| formula | system | theory | remark | result |
|---|---|---|---|---|
| H atom transfer from adsorbed CH₃CHCH₂ to the Si-terminated Mo₃Si(110) surface, leaving CH₃CHCH* | - | rev-vdW-DF2 | this method missed its lab check | reaction barrier measured from the adsorbed reactant 0.63 eV; TS energy vs. gas-phase reactant -0.12 eV |
| aqueous [Cr(HO2)2(H2O)4]⁺ | octahedral, quartet, ligand bound by 2 O, protonated at O ×2; ligand, in any protonation state: peroxide | ωB97M-V/SMD//B3LYP-D4 with no outer waters | - | Wiberg bond order of the Cr–O bond to the ligand 0.59; WBI_min(Cr–OH2) 0.26; maximum chromium–water bond order (Wiberg) 0.31 |